Calculated properties

| Crystal | Space group | System | Functional | Remark | Result |
|---|---|---|---|---|---|
| KTlO2 | R-3m | - | DFT-r2SCAN | - | mean phonon frequency (K) 148 cm-1; mean phonon frequency (Tl) 107 cm-1; mean phonon frequency (O) 327 cm-1 |
| In2SiTe6 | C2/c | n-type conduction | r²SCAN + SOC | The undoped crystal's own electrons and holes change the coefficient by 10 μV/K or more up to 10¹⁹ per cm³ at 900 K, and the second set's often at heavier doping and lower temperature too. Those values hang on the gap, and on giving electrons and holes the same relaxation time. r2SCAN usually makes a gap too narrow. HSE06 gives these bands a gap of 1.22 eV | highest power factor over relaxation time (300 K) 12 ×10¹⁰ W/(m K² s); highest power factor over relaxation time (600 K) 20 ×10¹⁰ W/(m K² s); highest power factor over relaxation time (900 K) 23 ×10¹⁰ W/(m K² s) |
| CsTmSiS4 | P212121 | - | DFT-r2SCAN | - | powder d 0.58 pm/V; largest d with pump and harmonic polarised alike 0.79 pm/V; Miller ratio 0.016 pm/V |
| MnV2SbO8 | Cmmm | - | r²SCAN+U | has imaginary modes; without LO-TO splitting | highest zone-center phonon frequency 793 cm⁻¹ |
| delafossite CuFeO2 | R-3m | at 300 K | r²SCAN+U | - | median speed (heat carriers along the best direction) 3.7 km/s; median lifetime (heat carriers along the best direction) 17 ps |
| InSbSe3 | Cmc21 | - | r²SCAN and r²SCAN+rVV10 | signs depend on the cell's orientation | Pockels coefficient (r33) -11.4 pm/V; Pockels coefficient (r51) 10.3 pm/V; Pockels coefficient (r13) 7.79 pm/V; Pockels coefficient (r23) -1.90 pm/V; Pockels coefficient (r42) -1.13 pm/V |
| Ga2S3 | Cm | at 300 K | r²SCAN+rVV10 | - | frequency below which heat is carried (50%) 48 cm-1; frequency below which heat is carried (90%) 120 cm-1 |
| AgScCr2O8 | I-4m2 | positive charge carriers (holes) | r²SCAN + SOC | The undoped crystal's own electrons and holes change the coefficient by 10 μV/K or more up to 10¹⁸ per cm³ at 600 K and up to 10¹⁹ at 900 K, and the second set's often at heavier doping and lower temperature too. Those values, of which some even have their sign reversed, hang on the gap, and on giving electrons and holes the same relaxation time. r2SCAN usually makes a gap too narrow. HSE06 gives these bands a gap of 1.73 eV | Seebeck coefficient at 600 K (doping 1e+18 per cm³) 650 μV/K; Seebeck coefficient at 600 K (doping 1e+19 per cm³) 510 μV/K; Seebeck coefficient at 600 K (doping 1e+20 per cm³) 315 μV/K; Seebeck coefficient at 600 K (doping 1e+21 per cm³) 132 μV/K |
| Sn2ClF3 | P213 | - | DFT-r2SCAN | - | highest phonon frequency 461 cm-1; highest longitudinal phonon frequency at gamma 461 cm-1; mean phonon frequency 184 cm-1; Debye temperature of the mean phonon frequency 353 K; widest phonon gap 44 cm-1; zero point energy 34.2 meV/atom |
| YHSe | P-6m2 | - | DFT-r2SCAN | - | strongest Raman line 183 cm-1; strongest Raman line percent of area 97; strongest Raman line efficiency 150 ×10⁻⁹ per cm per sr; total Raman efficiency 160 ×10⁻⁹ per cm per sr; mean electronic permittivity 7.81 |
| DyCuSn | P63mc | positive charge carriers (holes) | DFT-HSE06 | - | highest power factor over relaxation time (300 K) 0.055 ×10¹⁰ W/(m K² s); highest power factor over relaxation time (600 K) 0.25 ×10¹⁰ W/(m K² s); highest power factor over relaxation time (900 K) 0.48 ×10¹⁰ W/(m K² s) |
| RbVCl3 | P63/mmc | - | r²SCAN+U+rVV10 | - | formation energy -1.93 eV per atom |